Calculated properties

[HSE06 (VASP, on relaxed structures, arrangements: 3)] F migration in the -1 charge state along the Si⁰-Si²⁺-O path at the Si(111)/SiO2 interface (model B, entry 45, Si-Si bond length 2.32 Å, Si-O-Si bond angle 139°): energy change in the hop = -1.62 eV
[HSE06] phosphorus jump along the Si⁰-Si¹⁺-O linkage (entry 26, Si-Si = 2.33 Å, Si-O-Si = 137°) in model G of a thick Si(001)-SiO2 interface: energy change in the hop = -0.910 eV
[HSE06 (VASP, on a learned potential's structure, cutoff ev: 600, fock grid: Normal, mesh: 3)] sulfur diffusion along the Si²⁺-O-Si³⁺ bridge (site 12, bond angle 135°) in model A of the SiO2/Si(111) interface: energy change in the hop = 0.240 eV
[HSE06] B hopping along Si⁰-Si³⁺-O at a Si(001)/SiO2 interface, model A (entry 5: Si-Si 2.33 Å, Si-O-Si 131°) with charge +1: energy change in the hop = -0.06 eV